{"compound": "single Y atom on free-standing monolayer 1H-MoS₂ with a V_MoS3 vacancy complex (one Mo and three neighbouring S, cut from the upper face)", "method": "HSE06+rVV10 on r²SCAN+rVV10 geometries", "remark": "not checked against measurements; assumes that the spin changes freely; leaving the opening costs more", "Eb(top→bottom) through the sheet, referenced to the landing site [eV]": 0.67, "activation energy for passing through the sheet from below, starting from the landing site [eV]": 0.42}
{"compound": "[Ru(NH₃)(H₂O)₅]³⁺ in aqueous solution", "system": "octahedral structure, 2S + 1 = 2", "method": "B3LYP-D4/C-PCM with 12 explicit outer waters", "average bond distance between ruthenium and ammine nitrogen [angstrom]": 2.086, "mean Ru–O(aqua) distance [angstrom]": 2.061, "number of H-bonds donated by the solute to the outer waters": 11, "number of hydrogen bonds accepted from outer-sphere water molecules": 1}
{"compound": "NiAl", "space_group": "Pm-3m", "system": "free-standing 3.04 nm thick (110) film, 15 atomic layers, with 8.6 O atoms/nm² adsorbed in an ordered layer on the top face, 300 K, current along [001]", "method": "PBEsol on rescaled r²SCAN geometries", "remark": "not checked against measurements", "ballistic conductance divided by width (Gb/W) [G₀/nm]": 32.3, "ballistic conductance per unit area [×10¹⁵ S/m²]": 0.824, "ballistic G/A as a fraction of the bulk value": 0.828, "conductivity relative to bulk at the same constant relaxation time": 0.655, "ballistic conductance relative to the clean film along the same crystal direction": 0.861}
{"compound": "a-SiO₂ with OH coverage of 4.1 nm⁻²", "system": "C atom (in C8H18MoN2; bonded to N and 3 C; C-N 1.45 Å, C-C 1.53 Å) of the adsorbed product of the step O-H* + O-Mo(NtBu)2(NMe2)* → (O)2Mo(NtBu)2* + HNMe2 (earlier: Mo(NtBu)2(NMe2)2 binds at O-H and loses NMe2 as HNMe2), at a coverage of 0.69/nm²", "method": "r²SCAN on r²SCAN+rVV10 geometries", "remark": "one small patch, and a learned potential made the glass; the surface is metastable, as it has a lower form; the product may have lower forms", "Bader atomic charge q(C) in the electronic ground state [e]": 0.41, "net Bader charge of the core-ionized carbon atom, core-hole charge included [e]": -0.69, "Bader electrons gained by the adsorbate upon core-hole creation (overestimates the charge transfer)": 0.13}
{"compound": "otherwise H-passivated (110) surface of Si", "system": "band of the Ge-H stretch of GeH bonded to Si (one mode per cell) at the reacting site after the step GeH3* → GeH* + H2(g) (at two bonded surface atoms (Si-GeH3 and Si-H)), in-plane cell area of 1.3 nm²", "method": "r²SCAN+rVV10", "remark": "the product may have lower forms", "mean length of the bonds involved in the stretch [angstrom]": 1.578, "Cartesian spring constant between the bonded atoms along the internuclear axis [eV/Å²]": 13.2}
{"compound": "an isolated pair of neutral Ne and Sb atoms", "system": "lowest electronic state found, the interaction energy over the bare nuclei's repulsion", "method": "scalar-relativistic r²SCAN", "remark": "not checked against measurements", "ratio of the interatomic potential to the unscreened nuclear Coulomb repulsion at 0.2 Å": 0.252, "ratio of the interatomic potential to the unscreened nuclear Coulomb repulsion at 0.25 Å": 0.194, "ratio of the interatomic potential to the unscreened nuclear Coulomb repulsion at 0.3 Å": 0.154, "ratio of the interatomic potential to the unscreened nuclear Coulomb repulsion at 0.35 Å": 0.125, "ratio of the interatomic potential to the unscreened nuclear Coulomb repulsion at 0.4 Å": 0.103, "ratio of the interatomic potential to the unscreened nuclear Coulomb repulsion at 0.45 Å": 0.0835}
{"compound": "amorphous In-Ga-Zn-O (In:Ga:Zn = 3:2:1)", "system": "Zn atom (neighbours O at 1.89, 1.96, 1.99 and 2.02 Å; nearest metal In at 2.98 Å), quenched, defect-free, sample ID 2", "method": "r²SCAN", "remark": "not checked against measurements; a learned potential made the glass", "initial-state Zn 1s core-level binding energy shift relative to the Zn average in the defect-free film [eV]": -0.30}
{"compound": "adsorbate-free Rh(111)", "system": "C atom (in C2H5Zn; bonded to 2 H, C and Zn) of the adsorbed product of the step ZnEt2 → ZnEt* + Et*, at a coverage of 1.01/nm²", "method": "RPBE ΔSCF on r²SCAN+rVV10 geometries", "remark": "its lab check passed, but had no case like this; the product may have lower forms", "carbon 1s electron binding energy below the Fermi level after calibration against a single experimental peak [eV]": 283.00}
{"compound": "IrAl intermetallic", "space_group": "#221", "system": "free-standing 1.84 nm diameter [110] nanowire, 84 atoms/cell, cell formula Al₄₂Ir₄₂, 300 K, I ∥ wire axis", "method": "RPBE on rescaled r²SCAN geometries", "remark": "not checked against measurements; the k-mesh may miscount a channel", "ballistic conductance at E − EF = -0.2 eV [G₀]": 11.7, "ballistic conductance at E − EF = -0.1 eV [G₀]": 12.4, "ballistic conductance at E − EF = +0.1 eV [G₀]": 12.3, "ballistic conductance at E − EF = +0.2 eV [G₀]": 13.8}
{"compound": "clean Cu(111) vs. SiOCH modelled as methylated a-SiO₂ with 2.8 Si-CH₃/nm² and 1.4 OH/nm²", "system": "initial uptake of bis(ethylcyclopentadienyl)ruthenium after the inhibitor 1-hexyne (100 Pa; a full layer wherever it stays), precursor partial pressure 10 Pa", "method": "transition-state theory on rev-vdW-DF2//r²SCAN+rVV10 (no better than guessing on published processes)", "remark": "this method missed its lab check on sticking probabilities; first steps on ideal surfaces, not a film's selectivity; one patch of a glass that a learned potential made; the limits are for a further step that takes 1 s or no time; the slab may have a lower form; this approach missed its lab check on selectivity; uptake on Cu(111) is rough; uptake on SiOCH may be too high", "lower limit of log_10[R_uptake(Cu(111))/R_uptake(SiOCH)] at 150 °C": 12.1, "upper estimate of log10 of the uptake rate on Cu(111) relative to SiOCH at 150 °C": 17.2}
{"compound": "SiMe3Cl adsorbed on Si0.5Ge0.5(100)-(2×1), with one H on each dimer atom", "system": "coverage 0.82 per nm², intact", "method": "r²SCAN+rVV10", "remark": "not checked against measurements; one random arrangement of the alloy", "energy of adsorption, negative when adsorption is favorable [eV]": -0.33}
{"compound": "hydrogenated amorphous silicon nitride (SiN:H) with 20% H (modelled as Si44N62H26)", "system": "reaction Si-H + H2S → Si-SH + H2 of one molecule with one Si-H bond, at one 1.48 Å bond picked as typical, with the attacked Si bonded to 2 H and 2 N, and the leaving H to 1 Si", "method": "transition-state theory on r²SCAN+rVV10", "remark": "not checked against measurements; the glass is a bond-switching model; other bonds change too; no tunnelling or back reaction", "log₁₀ of the pseudo-first-order rate constant per bond in s⁻¹, in equilibrium with gas at 1 bar and 400 °C": -11.4, "log₁₀ of the pseudo-first-order rate constant per bond in s⁻¹, in equilibrium with gas at 1 bar and 900 °C": -4.5}
{"compound": "amorphous In-Ga-Zn-O (In:Ga:Zn = 2:1:1)", "system": "O atom (bonded to 2 In and 1 Ga; 2.99 Å from the defect) at an O vacancy holding two H (charge 0; as two H on metals; the missing O was bonded to 2 Ga and 1 Zn; nearest metals Ga at 1.9 Å, Zn at 1.9 Å, Ga at 2.2 Å, Ga at 2.8 Å and In at 3.6 Å)", "method": "r²SCAN", "remark": "not checked against measurements; a learned potential made the glass; includes a lasting rearrangement of the glass; with the core hole its sign may differ", "initial-state O 1s core-level binding energy shift relative to the O average in the defect-free film [eV]": 0.04, "initial-state oxygen 1s core-electron binding energy minus that of the same atom without the defect [eV]": 0.02}
{"compound": "low-density a-InGaZnO₄ (4.75 g/cm³) with interstitial F", "system": "site occupied as fluoride at defect charge -1, F shared by two Zn cations 1.94 and 2.05 Å away, electron chemical potential at the CBM, ½F₂ reference state", "method": "HSE06", "remark": "a learned potential made the glass; not checked against measurements; one site in one model", "energy of formation for charge state -1 [eV]": -3.12}
{"compound": "amorphous phase of As₂Se₃", "system": "reaction As-As + H2O → As-OH + H-As of one molecule with one As-As bond, at one 2.52 Å bond picked for a low transition state, with the attacked As bonded to 2 Se and 1 As, and the leaving As to 2 Se and 1 As at angles of 86° and 96° to the bond", "method": "PBE0-D3(BJ) on r²SCAN+rVV10 geometries", "remark": "barely checked against measurements; a learned potential made the glass; other bonds change too; probably about 0.2 eV too low, to judge by coupled cluster on molecules; the highest of 2 saddles", "reaction barrier measured from the molecule's most stable state beside the bond [eV]": 0.73}
{"compound": "carbon (C)", "space_group": "#227", "system": "substitutional F dopant (F_C), defect charge +1, concentration 1e20 cm⁻³, carrier-phonon scattering not included", "method": "PBEsol (partly with r²SCAN force constants) + T-matrix and Boltzmann transport", "remark": "the same calculation in r2SCAN missed its lab check on dopants that give free carriers; from a small supercell, whose images affect the defect strongly", "average inverse relaxation time for phonon-defect scattering at 4 THz (force-constant change ΔK only) [ns⁻¹]": 0.58, "average inverse relaxation time for phonon-defect scattering at 6 THz (force-constant change ΔK only) [ns⁻¹]": 5.0, "average inverse relaxation time for phonon-defect scattering at 8 THz (force-constant change ΔK only) [ns⁻¹]": 170, "average inverse relaxation time for phonon-defect scattering at 12 THz (force-constant change ΔK only) [ns⁻¹]": 120, "average inverse relaxation time for phonon-defect scattering at 16 THz (force-constant change ΔK only) [ns⁻¹]": 110, "average inverse relaxation time for phonon-defect scattering at 24 THz (force-constant change ΔK only) [ns⁻¹]": 95}